Computed values

Calculations on GdCu2Ge2 (space group #139) with HSE03 yield a calculated band gap of 0.0 eV.

With LDA, we obtain for dimanganese boride (space group #140) a calculated band gap of 0.0 eV. Experimentally, Mn2B (phase not stated) has a band gap of 0 eV (a metal, no gap).

Calculations on Pt2NiAg (space group #166) with BEEF-vdW yield a calculated band gap of 0.0 eV.

Calculations on a (11-20) slab of barium nitride hydride (space group #164) (3.9 Å slab) with GGA-PBEsol yield a calculated band gap of 0.8 eV.

With HSEsol, we obtain for a 2D slab of Cr2Se2ClI (space group #25) (N = 2 layers) a calculated band gap of 0.4 eV.

With GGA-PBEsol, we obtain for a (110) slab of BaY2Ag3 (space group #123) (5.2 Å slab) a calculated band gap of 0.0 eV.

With HSE, we obtain for Ag2PdO2 (space group #12) a calculated band gap of 1.5 eV.

Calculations on a (100) slab of Mg6AgAl (space group #139) (6.7 Å slab) with SG4 yield a calculated band gap of 0.0 eV.

With HSEsol, we obtain for TaRu2 (space group I41/amd) a calculated band gap of 0.0 eV.

With r²SCAN, we obtain for a (110) slab of WMo2Cr (space group #216) (6.5 Å slab) (remark: doubtful) a calculated band gap of 0.0 eV.

With r²SCAN, we obtain for a 2D slab of ZrSnSe4 (space group #31) (N = 3 layers) a calculated band gap of 0.0 eV.

Calculations on a (101) slab of TaPt (space group #123) (4.6 Å slab) with HSE12s yield a calculated band gap of 0.0 eV. When bulk TaPt (phase not stated) is measured, the band gap is 0 eV (a metal, no gap).